With DD-r²SCAN, we obtain for a N_O-P_Ge pair in hexagonal GeO2 (charge-state-specific ground-state geometry) (remark: the pair may not be bound; the supercell may bias an open shell's anisotropy; not checked against measurements) a P_min (q = +1, EF at VBM), lowest principal value of the elastic dipole tensor Pij (P > 0 for expansion) of -3.0 eV, a P2 (principal elastic dipole components ordered P1 ≤ P2 ≤ P3, positive = expansive), q = +1, EF = E_VBM of -2.9 eV and a largest elastic dipole eigenvalue at charge +1, Fermi energy at the valence-band maximum (positive if the lattice expands) of -0.6 eV.

With r2SCAN, we obtain for Cr_In in zinc-blende InP (F-43m) (charge-state-specific ground-state geometry) a lowest principal elastic dipole moment at charge 0 (positive sign: defect expands the lattice) of -7.3 eV, an intermediate eigenvalue of the elastic dipole tensor in charge state 0 (positive for lattice expansion) of -6.8 eV and a largest eigenvalue of the defect force-dipole tensor at charge 0 (positive when the defect expands the lattice) of -1.7 eV.

With r2SCAN, we obtain for a Sb_Si-Si_i pair in diamond cubic Si (Fd-3m) (charge-state-specific ground-state geometry) a lowest principal elastic dipole moment at charge 0 (positive sign: defect expands the lattice) of 6.2 eV, an intermediate eigenvalue of the elastic dipole tensor in charge state 0 (positive for lattice expansion) of 8.8 eV and a largest eigenvalue of the defect force-dipole tensor at charge 0 (positive when the defect expands the lattice) of 29.3 eV.

With PBEsol, we obtain for Co_i in baddeleyite (ZrO2) (minimum-energy geometry along the jump path) (remark: a rival form or path lies close; the supercell may bias an open shell's anisotropy; not checked against measurements) a P_min (q = +2, EF at VBM), lowest principal value of the elastic dipole tensor Pij (P > 0 for expansion) of 0.3 eV, a P2 (principal elastic dipole components ordered P1 ≤ P2 ≤ P3, positive = expansive), q = +2, EF = E_VBM of 6.0 eV and a largest elastic dipole eigenvalue at charge +2, Fermi energy at the valence-band maximum (positive if the lattice expands) of 9.7 eV.